Calculated properties

crystal, space group, system, functional, remark, result
wolframite InTaO4, P2/c, (010) surface, DFT (r2SCAN), -, ionization energy 7.31 eV
2H-SiC, P63mc, Cu on Si's site, "the study of a defect (r2SCAN, against HSE06's band edges)", -, "E_form (mid-gap Fermi level, growth conditions favoring the defect) 4.46 eV"
orthorhombic TaI₂Cl₂, Immm, -, r2SCAN+rVV10, -, total magnetic moment per atom 0.00 μB/atom
cubic cadmium zinc telluride CdZn₃Te₄, P4̄3m, -, evGW0 from r2SCAN, -, evGW0 direct band gap 2.40 eV
Ba3Ge2S7, P21/c, K on Ba's site, "derived from HSE06, and from the study of a defect (r2SCAN+rVV10, against HSE06's band edges)", -, ΔE between dopant acceptor level EA and nearest band edge 0.75 eV
rhombohedral CaCu₆O₆F₂, R3̄m, -, DFT (r2SCAN), -, total magnetic moment per atom 0.00 μB/atom
FePO4·H2O, C2/c, -, r2SCAN+U, -, ΔHf -1.85 eV/atom
monoclinic Cu₂CdSiSe₃S, Cm, -, r2SCAN+rVV10, -, bulk modulus 74 GPa
hexagonal Nb₂Fe₃Ir intermetallic, P6₃/mmc, (101̄0) slab, RPBE, "on (10−10), with the saddle 0.04 eV below the gas", "Ea(H₂(g) dissociative adsorption, RPBE) 0.00 eV"
hexagonal Laves phase NbFe₂, -, -, DFT (r2SCAN), -, volumetric mass density 8.25 g cm⁻³; signed distance to the hull of all other phases (positive above) 3 meV per atom; atomization energy per atom 5.28 eV/atom; DOS(EF) 0.88 per eV per atom
perovskite yttrium orthochromite(121) surface, -, -, "band alignment (HSE06, as a correction to r2SCAN)", about 0.3 eV more on a face of like energy, E_CBM − E_CBM(InP) at the HSE06 level 1.97 eV
tetragonal Er₂Mg₃Ru intermetallic, P4/mmm, -, "r2SCAN+rVV10, for its lowest face", -, surface energy 0.89 J m⁻²; work function 3.31 eV